First-principles data

Task: estimate the r2SCAN+rVV10 result for an uncharged 180° domain wall in an NbOI2-type monolayer of NbOBr2 (at +2% strain along the metal-oxygen chain axis with the other axis held, started between two pairs of chains, two walls per 2 cells) (remark: not checked against measurements; the wall may be at a saddle, and functionals differ widely).
Answer: domain wall energy (negative if stripe domains are favored) 0.44 meV/Å and max. polar off-centering between DWs divided by the monodomain value 0.99

Task: estimate the r2SCAN+rVV10 result for an uncharged 180° domain wall in an SnS-type monolayer of SnS (at +2% strain along the armchair axis with the other axis held, started on a row with an upper metal, two walls per 10 cells) (remark: not checked against measurements; the wall may be at a saddle, and functionals differ widely).
Answer: domain wall energy (negative if stripe domains are favored) 71.46 meV/Å, wall width (from the steepest gradient between rows) 5.5 Å and max. polar off-centering between DWs divided by the monodomain value 1